Simulation summary

Ga3≡As• dangling bond near the HfO2/GaAs(110) interface, 1.2 Å into the GaAs from interface 2, the lower (110) face of GaAs against HfO2, total charge 0, reaction: As• + H2O → As-OH + H by HISS (remark: one path at one site in one model; the released atom ends up bonded, not free; an end point may not be fully relaxed; the end is hardly a minimum; the path dips below its start; not checked against measurements) -> reaction energy (final less initial state) 2.25 eV
threefold-coordinated Ge atom with three O neighbors and a dangling bond in the vicinity of the nitrided-GeO2/Ge(001) interface, 5.1 Å into the amorphous GeO2 from interface 1, total charge 0, reaction: Ge• + HF → Ge-F + H by HSE06 hybrid DFT (remark: one path at one site in one model; the released atom ends up bonded, not free; an end point may not be fully relaxed; the path dips below its end; not checked against measurements) -> reaction energy (final less initial state) 0.00 eV
regular Al-O bonding site near the all-amorphous interface of Al2O3 on SiO2, 0.1 Å into the amorphous Al2O3 from interface 2, total charge 0, reaction: Al-O + H2 → Al-H + H-O by r2SCAN meta-GGA (remark: one path at one site in one model; the bonds that change differ from those named; not checked against measurements) -> reaction energy (final less initial state) 0.87 eV
intact Si–O bond close to the SiO2/polar-face 4H-SiC interface in model 3, 0.2 Å into the amorphous SiO2 from interface 1, the Si face, (0001), of 4H-SiC against SiO2, total charge 0, reaction: Si-O + H2O → Si-OH + H-O by r2SCAN+rVV10 (remark: one path at one site in one model; not checked against measurements) -> reaction energy (final less initial state) -0.17 eV
•Si≡SiO2 dangling-bond center close to the interface between SiO2 and (110)-oriented Si0.75Ge0.25 biaxially strained to Si, 1.4 Å into the amorphous SiO2 from interface 1, total charge 0, reaction: Si-Cl + H2O → Si-OH + HCl by HISS (remark: one path at one site in one model; not checked against measurements) -> reaction energy (final less initial state) 0.00 eV
near-interfacial As-centered dangling bond (back-bond atoms: 2 Ga) in Al2O3-covered, As-terminated GaAs(001), 0.7 Å into the GaAs from interface 1, the upper As-terminated (001) face of GaAs against Al2O3, total charge 0, reaction: As-H + H′2 → As-H′ + HH′ by HISS (remark: one path at one site in one model; an end point may not be fully relaxed; the path dips below its start; not checked against measurements) -> reaction energy (final less initial state) -0.05 eV
an O vacancy near the interface of orthorhombic Hf0.5Zr0.5O2(100) on amorphous SiO2, 0.6 Å into the amorphous SiO2 from interface 1, total charge +2, reaction: H in the O vacancy + H on a nearby anion → the vacancy + H2 by HSE06 hybrid DFT (remark: one path at one site in one model; the products have a lower arrangement; not checked against measurements) -> reaction energy (final less initial state) 1.70 eV
Si DB backed by three Si atoms near the Si(001)/Al2O3 interface, 0.5 Å into the Si from interface 2, the lower (001) face of Si against Al2O3, total charge 0, reaction: among the atoms of Si-Cl + H2O, a step that breaks Si-Cl, Al-O and O-H and forms Si-O, Al-Cl and O-H by RPBE (remark: one path at one site in one model; the products have a lower arrangement; not checked against measurements) -> reaction energy (final less initial state) -0.41 eV